First-principles data

Task: estimate the r2SCAN result for Ag3 Al2 Mg3 (Immm, #71).
Answer: unscreened free-carrier plasma energy ħω_p 7.16 eV, lowest of the three principal unscreened plasma energies 6.72 eV, lowest bulk plasmon energy 10.08 eV, −ε′/ε″ (633 nm) 1.3, solar-weighted absorptance of an optically thick sample 19 % and light transmittance τv of a 10 nm layer 18 %

Q: What does r2SCAN give for Al4 Ca3 Zn2 (C2/m, #12)?
A: The imaginary dielectric function ε2 (interband only) at 3 eV is 12 and the imaginary dielectric function ε2 (interband only) at 5 eV is 4.1.